Calculated properties

| crystal | space group | functional | result |
|---|---|---|---|
| CrFe5Al2 | I4/mmm | LDA | lowest q = 0 optical phonon frequency ν<sub>opt</sub> (minus sign if imaginary) 186.7 cm^-1 |
| TiNi2Ga | P4/mmm | LAK | theoretical E<sub>g</sub> 0.00 eV |